First-principles data

According to DFT-HSE06, Pt5Ag3 (Amm2, No. 38) (lattice fixed to that of Ag3Au5) has a calculated band gap of 0.0 eV. At the M06-SX level, CdAg2GeSe2Te2 (C2, No. 5) (under uniaxial strain of -1% in the [010] direction) shows a calculated band gap of 0.8 eV.